| crystal | symmetry | case | functional | remark | average outward relaxation of the first-neighbor shell around the defect [Å] | maximum host-atom displacement [Å] |
|---|---|---|---|---|---|---|
| ZnSnBi$_{2}$ | R3m | $\mathrm{v_{Bi}}^{×}$ (next to 3 Sn and 1 Zn), calculated in a cell of 28 atoms | GGA-PBE | - | -0.360 | 0.611 |
| ThRu2Ge2 | I4/mmm | neutral Th vacancy, 25-atom cell | r²SCAN | - | 0.007 | 0.066 |
| TaMoN$_{2}$ | P3m1 | $\mathrm{Mo_{Ta}}^{×}$ (site 1 of 2), calculated in a cell of 32 atoms | GGA-PBEsol | - | 0.003 | 0.037 |
| MoCrAl | I4mm | neutral Cr vacancy, 27-atom cell | GGA-PBE | doubtful | -0.023 | 0.121 |
| Hf$_{2}$ZrS$_{3}$Se$_{3}$ | P3m1 | $\mathrm{v_{Hf}}^{×}$ (next to 6 S), calculated in a cell of 36 atoms | rev-vdW-DF2 | - | 0.009 | 0.096 |
| BaAl4 | I4/mmm | neutral Al vacancy (4-fold site), 45-atom cell | r²SCAN | - | 0.004 | 0.091 |
| Hf2Ti2CN3 | Pmm2 | neutral Hf vacancy (site 1 of 2), 32-atom cell | GGA-PBE | - | 0.060 | 0.155 |
| AuCuSn2 | P3m1 | neutral Sn vacancy (site 2 of 6), 36-atom cell | r²SCAN | - | -0.039 | 0.058 |
| ordered Hf$_{0.25}$Zr$_{0.75}$O$_{2}$ | Amm2 | $\mathrm{Hf_{Zr}}^{×}$ (site 1 of 2), calculated in a cell of 24 atoms | GGA-PBEsol | - | -0.007 | 0.010 |
| MoSSe | Pnma | $\mathrm{Se_{S}}^{×}$, calculated in a cell of 24 atoms | r2SCAN+D3(BJ) | - | 0.021 | 0.034 |
| ordered Ga$_{0.5}$Al$_{0.5}$Sb | Cm | $\mathrm{Ga_{Al}}^{×}$, biaxial ε$_{∥}$ = -1.5% on (11$\bar{2}$0), 32 atoms/cell | GGA-PBE | - | -0.005 | 0.009 |
| CsAlO$_{2}$ | Fd$\bar{3}$m | $\mathrm{v_{Al}}^{×}$, calculated in a cell of 32 atoms | GGA-PBE | - | 0.253 | 0.853 |
| ordered WSe$_{0.25}$Te$_{1.75}$ | Pm | $\mathrm{v_{W}}^{×}$ (site 1 of 4), calculated in a cell of 24 atoms | rVV10 | - | 0.027 | 0.321 |
| TiGa$_{3}$N$_{4}$ | Pm$\bar{3}$m | $\mathrm{v_{N}}^{×}$ (next to 4 Ga and 2 Ti), calculated in a cell of 32 atoms | GGA-PBE | - | -0.119 | 0.283 |
| Co3NiSi8 | Cmmm | neutral Ni-on-Co antisite (site 2 of 2), 24-atom cell | GGA-PBEsol | - | 0.025 | 0.026 |
| HfSn$_{3}$O$_{8}$ | Pmmm | $\mathrm{v_{O}}^{×}$ (site 1 of 4), calculated in a cell of 24 atoms | r²SCAN | - | -0.025 | 0.177 |